Calculated properties

Ba6PdAu2 (P21/c) was studied in DFT (r2SCAN), where its mean Bader charge (Ba) equals 0.86 e, its mean Bader charge (Pd) equals -1.71 e and its mean Bader charge (Au) equals -1.73 e. Within DFT (r2SCAN), Sc2ZrAl (I4/mmm) is found to have a plasma frequency of 2.37 eV, a rms Fermi velocity of 1.99 ×10⁵ m/s, a resistivity times mean free path of 19.6 ×10⁻¹⁶ Ω m², a lowest plasma frequency of 2.05 eV, a highest plasma frequency of 2.90 eV and a resistivity times mean free path along best axis of 13.9 ×10⁻¹⁶ Ω m². Within r²SCAN+rVV10 shifted to the HSE06 gap, GaHTe (Cm) is found to have a refractive index at 589 nm (along c) of 2.67, a refractive index at 589 nm (nearly perpendicular to the ac plane) of 2.98 and a refractive index at 589 nm (nearly perpendicular to the bc plane) of 2.99. Within hybrid DFT (HSE06), C6H15SSb (P31c) is found to have a theoretical least direct gap of 4.98 eV, a theoretical band gap with spin-orbit coupling of 4.92 eV and a theoretical least direct gap with spin-orbit coupling of 4.96 eV. Within r²SCAN+U+rVV10, Rb2LiNiCl6 (P-3m1) is found to have a site moments (Ni) of 1.35 μB and a site moments (Cl) of -0.05 μB. NaTeO2Cl (P21/m) was studied in hybrid DFT (HSE06), where its theoretical band gap equals 4.30 eV. AgCrMo2O8 (P-3m1) was studied in r²SCAN+U, where its Curie Weiss temperature equals -12 K. Na3SbO4 (P2/c) was studied in DFT (r2SCAN), where its bulk modulus equals 78 GPa. Within DFT (r2SCAN), Na2CePuS4 (P2/m) is found to have a mean Bader basin volume (Na) of 9.6 Å³, a mean Bader basin volume (Ce) of 20.2 Å³, a mean Bader basin volume (Pu) of 20.7 Å³ and a mean Bader basin volume (S) of 33.7 Å³. Zr3Sn2Se8 (C2/m) was studied in hybrid DFT (HSE06), where its theoretical band gap equals 0.90 eV. ScMg2Zn6 (P6/mmm) was studied in DFT (r2SCAN), where its unscreened plasma energy of free electrons equals 5.52 eV, its least unscreened plasma energy over polarisations equals 4.97 eV, its lowest plasmon equals 12.89 eV, its plasmonic quality −ε1/ε2 at 633 nm equals 0.98, its sunlight absorbed by an opaque piece equals 27 % and its daylight through a 10 nm film equals 23 %. La3Re2O10 (C2/m) was studied in r²SCAN shifted to the HSE06 gap, where its refractive index at 589 nm (at 39° from c) equals 2.47, its refractive index at 589 nm (at 11° from b) equals 2.01 and its refractive index at 589 nm (at 18° from a) equals 2.23. Within r²SCAN+rVV10, K2SnAsH (P21/m) is found to have a formation energy of -0.44 eV/atom. NiU3O10 (P-1) was studied in r²SCAN+U, where its largest spin moment within a sphere equals 1.69 μB. Within DFT (r2SCAN), Zn4MnSe5 (Cm) is found to have an elastic constant (C46) of 7.5 GPa. ScHfCo (C2/m) was studied in DFT (r2SCAN), where its theoretical band gap with spin-orbit coupling equals 0.00 eV.